Computed values

Within HSE06, H_O in bixbyite dysprosium(III) oxide is found to have a nearest-neighbour H–Dy distance, charge state +1 of 2.33 Å, a displacement of H from the lattice site in charge state +1 of 0.02 Å, a nearest-neighbour H–Dy distance, charge state -1 of 2.28 Å and a displacement of H from the lattice site in charge state -1 of 2.31 Å.